{"compound": "SrCa₂I₆", "space_group": "#174", "method": "r2SCANh", "remark": "doubtful: it includes the strain energy of another functional's geometry", "mixing energy relative to SrI₂ and CaI₂ in the P6̄2m structure [meV atom⁻¹]": -1.922}